Compound	Space group	Theory	Result
VTl3O4	P6_3, No. 173	r²SCAN+rVV10 for the defects, against the other code's G0W0 band edges	Fermi-level limit for hole doping measured upward from the one-shot GW valence band top 1.10 eV; n-type doping limit below the G0W0 CBM 0.36 eV
Mg3ZnO4	Pm-3m	r²SCAN for the defects, against the other code's G0W0 band edges	Fermi-level limit for hole doping measured upward from the one-shot GW valence band top 0.32 eV; n-type doping limit below the G0W0 CBM 1.15 eV
Hf2Pb2BaS7	Cmc2_1, No. 36	r²SCAN for the defects, against the other code's G0W0 band edges	Fermi-level limit for hole doping measured upward from the one-shot GW valence band top 0.61 eV; n-type doping limit below the G0W0 CBM -0.09 eV
Al2LiO2N	Cmc2_1, No. 36	r²SCAN+rVV10 for the defects, against the other code's G0W0 band edges	Fermi-level limit for hole doping measured upward from the one-shot GW valence band top 2.78 eV; n-type doping limit below the G0W0 CBM 0.49 eV
Ca2OSe	Pmmn	r²SCAN for the defects, against the other code's G0W0 band edges	Fermi-level limit for hole doping measured upward from the one-shot GW valence band top 0.33 eV; n-type doping limit below the G0W0 CBM -0.54 eV
rutile GeO2	-	r²SCAN for the defects, against the other code's G0W0 band edges	Fermi-level limit for hole doping measured upward from the one-shot GW valence band top 1.03 eV; n-type doping limit below the G0W0 CBM -1.06 eV
ZnSmAsO	R-3m, No. 166	r²SCAN for the defects, against the other code's G0W0 band edges	Fermi-level limit for hole doping measured upward from the one-shot GW valence band top -0.67 eV; n-type doping limit below the G0W0 CBM 0.48 eV
Na2Sb2HTe2O12F	Imm2, No. 44	r²SCAN for the defects, against the other code's G0W0 band edges	Fermi-level limit for hole doping measured upward from the one-shot GW valence band top 2.76 eV; n-type doping limit below the G0W0 CBM -0.09 eV
TaScO4	I4_1md, No. 109	r²SCAN for the defects, against the other code's G0W0 band edges	Fermi-level limit for hole doping measured upward from the one-shot GW valence band top 2.19 eV; n-type doping limit below the G0W0 CBM 0.56 eV
Si5O4Se6	I-4	r²SCAN for the defects, against the other code's G0W0 band edges	Fermi-level limit for hole doping measured upward from the one-shot GW valence band top -0.01 eV
Bi7Na8SbO24	R3, No. 146	r²SCAN for the defects, against the other code's G0W0 band edges	Fermi-level limit for hole doping measured upward from the one-shot GW valence band top 2.45 eV; n-type doping limit below the G0W0 CBM -1.25 eV
Ruddlesden-Popper TiSr2O4	-	r²SCAN for the defects, against the other code's G0W0 band edges	Fermi-level limit for hole doping measured upward from the one-shot GW valence band top 1.15 eV; n-type doping limit below the G0W0 CBM -1.22 eV